Task: estimate the MACE-MPA-0 (machine-learned potential) result for Y₃PtAl₃Ge₂ (space group P6̄2m, No. 189).
Answer: elastic constant C44 66.43 GPa, Poisson's ratio (Hill average) 0.274, longitudinal speed of sound in a polycrystal 4.795 km/s, transverse speed of sound in a polycrystal 2.677 km/s and elastic Debye temperature 325.6 K

Task: estimate the r²SCAN result for BaAu₂Al₃ (space group C2/m, No. 12).
Answer: lattice constant a 16.34 Å, lattice constant b 4.345 Å, lattice constant c 8.218 Å, density 7.605 g/cm³, mean distance to the nearest neighbour 2.710 Å and β of the conventional cell 113.6 °